Simulation summary

AgTe5 in Cmcm, (110) surface | r2SCAN (remark: perhaps lowered by a distortion) | surface formation energy 0.20 J/m2
tetragonal BaCu2Se2 (barium copper selenide) in I4/mmm, No. 139, (110) slab | r2SCAN | surface formation energy 0.45 J/m2
tetragonal Ta-Mo-Ir compound Ta2MoIr(210) slab in P4_2/mmc, No. 131 | r2SCAN | surface formation energy 2.94 J/m2
orthorhombic Ca-Cu-Ag compound Ca3CuAg(111) slab in Pmc2_1, No. 26 | r2SCAN+rVV10 | surface formation energy 0.81 J/m2
monoclinic Ba7Cr(O2)8(201) slab in Cm, No. 8 | r2SCAN | surface formation energy 0.32 J/m2
hexagonal Pt-In compound PtIn(11-20) slab in P6_3/mmc, No. 194 | r2SCAN | surface formation energy 1.14 J/m2
Ta4Os in I4/m, (231) surface | r2SCAN | surface formation energy 3.17 J/m2
monoclinic Na4Sn3S8 (sodium tin sulfide) in C2/c, No. 15, (010) slab | r2SCAN | surface formation energy 0.32 J/m2
hexagonal Hf-Be compound HfBe2(0001) slab in P6/mmm, No. 191 | r2SCAN | surface formation energy 2.49 J/m2
Sr2SiO4 in Pnma, (121) surface | r2SCAN | surface formation energy 1.05 J/m2
orthorhombic Cu2HgSiTe2Se2(001) slab in Fmm2, No. 42 | r2SCAN+rVV10 (remark: may be polar) | surface formation energy 0.83 J/m2
monoclinic Ag2CdGeTe3Se(001) slab in Cm, No. 8 | r2SCAN+rVV10 (remark: may be polar) | surface formation energy 0.59 J/m2